DFT results

crystal	space group	system	theory	remark	result
ferroelectric orthorhombic hafnium dioxide	-	ε_biax = +3% in the (001) plane, all other strains zero	PET-OMat-S (machine-learned potential)	-	elastic strain energy 23.37 meV/atom; mean biaxial stress (tension positive) 6.224 GPa
monoclinic Sc5AlN6	C2/m	+1% (001) biaxial strain	SevenNet-l3i5 (machine-learned potential)	-	elastic strain energy 3.045 meV/atom; mean biaxial stress (tension positive) 4.347 GPa
ZrSiC2	P3m1	-1.6% biaxial strain in the (0001) plane	PET-OMat-S (machine-learned potential)	-	elastic strain energy 7.222 meV/atom; mean biaxial stress (tension positive) -5.545 GPa
orthorhombic W2TeO9	Cmmm	under +1.5% shear between [001] and [010]	PET-OMAD-S (machine-learned potential)	-	elastic strain energy 0.598 meV/atom; shear stress component 0.826 GPa
trigonal GeBi2Sb2Te7	P3m1	under +1.5% shear between [1-100] and [0001]	rev-vdW-DF2	-	elastic strain energy 0.735 meV/atom; shear stress component 0.491 GPa
tetragonal ordered Sn0.25Ge0.75	P-4m2	uniaxial [110] strain of +2%	GFN1-xTB (tight binding)	-	elastic strain energy 2.058 meV/atom; stress along the uniaxial loading direction (positive for tension) 1.249 GPa
rhombohedral cobalt monogermanide	R-3m	ε_biax = +1% in the (11-20) plane, all other strains zero	PET-OMat-S (machine-learned potential)	-	elastic strain energy 2.813 meV/atom; mean biaxial stress (tension positive) 3.395 GPa
ZrSnSe4	-	sheet, -0.75% biaxial strain in its plane	PBE	-	elastic strain energy 1.112 meV/atom; mean in-plane 2D stress (positive = tensile) -0.542 N/m
tetragonal NaBiTe2	I41/amd	under +6.75% shear between [110] and [001]	LDA	doubtful: the cells may differ in a second way, such as a distortion that only some of them made, so their differences needn't come from the stated change	elastic strain energy 4.571 meV/atom; shear stress component 0.782 GPa
trigonal ordered ZnS0.5Te0.5	P3m1	-2.25% strain along [1-100], no Poisson relaxation	PBEsol	-	elastic strain energy 4.755 meV/atom; stress along the uniaxial loading direction (positive for tension) -2.301 GPa
CoNi2Si6	Immm	+3% biaxial strain in the (001) plane, other dimensions held	PET-OMat-S (machine-learned potential)	-	elastic strain energy 23.45 meV/atom; mean biaxial stress (tension positive) 9.092 GPa
CsCl-type ruthenium monosilicide	Pm-3m	-3% strain along [110], no Poisson relaxation	PET-MAD-S 1.6 (machine-learned potential)	-	elastic strain energy 14.75 meV/atom; stress along the uniaxial loading direction (positive for tension) -13.29 GPa
monoclinic ordered Cd0.25Zn0.75S0.25Te0.75	Pm	+2% (001) biaxial strain	Stillinger-Weber (force field)	-	elastic strain energy 6.065 meV/atom; mean biaxial stress (tension positive) 1.731 GPa
zinc-blende aluminum nitride	-	uniaxial [001] strain of -1%	MEAM (force field)	-	elastic strain energy 0.339 meV/atom; stress along the uniaxial loading direction (positive for tension) -1.017 GPa
HfMoN2	P-3m1	-3% biaxial strain in the (10-10) plane	MACE-MPA-0 (machine-learned potential)	-	elastic strain energy 30.05 meV/atom; mean biaxial stress (tension positive) -14.16 GPa
trigonal InAl2As3	P3m1	-1% (0001) biaxial strain	r2SCAN	-	elastic strain energy 2.403 meV/atom; mean biaxial stress (tension positive) -1.566 GPa
tetragonal FeNi2	I4/mmm	+2.4% (001) biaxial strain	EAM (force field)	-	elastic strain energy 7.312 meV/atom; mean biaxial stress (tension positive) 4.288 GPa
cubic tungsten trisulphide	Pm-3m	+1.5% (001) biaxial strain	PBEsol	doubtful	elastic strain energy 7.917 meV/atom
orthorhombic MgZn2O3	Cmc21	-1.5% (001) biaxial strain	PET-MAD-S 1.6 (machine-learned potential)	-	elastic strain energy 3.644 meV/atom; mean biaxial stress (tension positive) -3.349 GPa
Mg3ZnO4	C2/m	+6.75% shear strain between [100] and [010]	rigid-ion Morse (force field)	-	elastic strain energy 13.35 meV/atom; shear stress component 6.792 GPa
trigonal ordered WSe0.25Te1.75	P3m1	uniaxial [1-100] strain of -1%	rev-vdW-DF2	-	elastic strain energy 1.081 meV/atom; stress along the uniaxial loading direction (positive for tension) -1.377 GPa
triclinic silicon dioxide	P1	+1% (001) biaxial strain	non-SCC DFTB (tight binding)	-	elastic strain energy 0.895 meV/atom; mean biaxial stress (tension positive) 0.953 GPa
trigonal Al3AsSb2	P3m1	uniaxial [11-20] strain of -1.5%	PBE	-	elastic strain energy 1.697 meV/atom; stress along the uniaxial loading direction (positive for tension) -1.286 GPa
tetragonal LiCuBr2	P-4m2	-0.75% (001) biaxial strain	PET-MAD-S 1.6+D3(BJ) (machine-learned potential)	-	elastic strain energy 0.134 meV/atom; mean biaxial stress (tension positive) -0.134 GPa